DFT results

According to r2SCAN meta-GGA, the titanium carbide Ti$_{2}$C in P4$_{2}$/nnm (no spin) has a density of 4.34 g/cm³, a cohesive energy of 5.78 eV/atom and a states at Fermi level of 0.868 per eV per atom.